Computed values

Calculations on a (111) slab of orthorhombic La₂Al₃Si (Pmm2) with RPA, on RPBE's structures yield a ΔE_ads of CO at the RPA level of -0.49 eV.
Calculations on a (100) slab of orthorhombic Ta₂NbRu₃ (Pmma) with RPA, on RPBE's structures yield a ΔE_ads of CO at the RPA level of -1.83 eV.
With RPA, on RPBE's structures, we obtain for a (001) slab of orthorhombic V₆SiC₄ (Cmcm) a ΔE_ads of CO at the RPA level of -1.82 eV.
Calculations on the (001) surface of Zr2Be2In (P4/mbm) with RPA, on RPBE's structures yield a ΔE_ads of CO at the RPA level of -3.24 eV.
With RPA, on RPBE's structures, we obtain for the (111) surface of Pd3In (Pm-3m) (sites: 1) a ΔE_ads of CO at the RPA level of -1.42 eV.
With the study of adsorption in the RPA (on RPBE's orbitals and r²SCAN's structures), we obtain for a (010) slab of monoclinic Ag₂HgSnTe₃S (Cm) (sites: 1) a ΔE_ads of CO at the RPA level of -0.01 eV.
With RPA, on RPBE's structures, we obtain for a (001) slab of δ′-dititanium nitride a ΔE_ads of CO at the RPA level of -2.72 eV.
Calculations on a (001) slab of orthorhombic CoIn₂ (Fddd) with RPA, on RPBE's structures yield a ΔE_ads of CO at the RPA level of -0.59 eV.
Calculations on a (11-22) slab of trigonal Zr₂TiC₃ (P-3m1) with RPA, on RPBE's structures yield a ΔE_ads of CO at the RPA level of -3.07 eV.
Calculations on a (112) slab of tetragonal LaTi₂Ir₂ (I4/mmm) with RPA, on RPBE's structures yield a ΔE_ads of CO at the RPA level of -1.98 eV.
Calculations on a (001) slab of orthorhombic La₄Pt₃Ga (Pmm2) with RPA, on RPBE's structures yield a ΔE_ads of CO at the RPA level of -0.83 eV.
Calculations on the (001) surface of Ta3Ru4Cu (Pmmm) with RPA, on RPBE's structures yield a ΔE_ads of CO at the RPA level of -1.76 eV.
Calculations on a (110) slab of orthorhombic Al₂Te₂Se (Imm2) (sites: 1) with the study of adsorption in the RPA (on RPBE's orbitals and r²SCAN+rVV10's structures) yield a ΔE_ads of CO at the RPA level of -0.41 eV.
Calculations on a (001) slab of tetragonal ZrVSi (P4/nmm) with RPA, on RPBE's structures yield a ΔE_ads of CO at the RPA level of -1.54 eV.
With RPA, on RPBE's structures, we obtain for a (0001) slab of trigonal Ti₄NH (P-3m1) (sites: 2) a ΔE_ads of CO at the RPA level of -2.49 eV.
Calculations on a (100) slab of rock-salt zirconium(III) nitride (Fm-3m) with RPA, on RPBE's structures yield a ΔE_ads of CO at the RPA level of -0.58 eV.
Calculations on a (103) slab of orthorhombic ZrNi₅B₂ (Immm) with RPA, on RPBE's structures yield a ΔE_ads of CO at the RPA level of -1.50 eV.
With RPA, on RPBE's structures, we obtain for a (100) slab of rock-salt hafnium(IV) carbide a ΔE_ads of CO at the RPA level of -0.66 eV.
With RPA, on RPBE's structures, we obtain for a (110) slab of tetragonal In₂SiTe (I-42d) (sites: 1) a ΔE_ads of CO at the RPA level of -0.21 eV.
Calculations on a (01-12) slab of rhombohedral Tb₂Ir₃Ga (R-3m) with RPA, on RPBE's structures yield a ΔE_ads of CO at the RPA level of -2.45 eV.
Calculations on a (110) slab of full-Heusler Fe₂TaAl (sites: 1) with the study of adsorption in the RPA (on RPBE's orbitals and r²SCAN's structures) yield a ΔE_ads of CO at the RPA level of -1.96 eV.
Calculations on the (0001) surface of Mg2Co3Si (R-3m) with RPA, on RPBE's structures yield a ΔE_ads of CO at the RPA level of -1.08 eV.
With the study of adsorption in the RPA (on RPBE's orbitals and r²SCAN's structures), we obtain for a (100) slab of cubic Ga₃AlP₄ (P-43m) (sites: 1) a ΔE_ads of CO at the RPA level of 0.01 eV.
With RPA, on RPBE's structures, we obtain for a (0001) slab of Zr₂AlC MAX phase (sites: 2) a ΔE_ads of CO at the RPA level of -2.49 eV.